α-cristobalite SiO2(101) at a hydroxyl coverage of 4.9 nm⁻² (one OH per silanol Si), reaction Y-O-H* + Ti(OMe)4 → Y-O-Ti(OMe)3* + MeOH (next cycle's ligand exchange; following O-H* + YCp3 → O-Y(C5H5)2* + CpH and then O-Y(C5H5)2* + H2O → O-Y(C5H5)(OH)* + CpH and then O-Y(C5H5)(OH)* + H2O → O-Y(OH)2* + CpH; the grafted Y is bonded to three O and one OH of the surface), 1.63 nm² supercell | HSE06-D3(BJ)//r²SCAN+rVV10 (remark: r2SCAN+rVV10 missed its lab check on barriers; a surface group had already gained or lost an atom, unlike in the equation; the reference surface relaxed to a lower form; the starting fragment isn't quite the equation's) | intrinsic activation energy (adsorbed state to transition state): 0.90 eV | relative energy of the TS (separated reactants = 0): -1.32 eV | Ea,rev (from adsorbed products): 0.23 eV | effective activation barrier E_eff (maximum height of any state above any preceding state, desorption included): 1.14 eV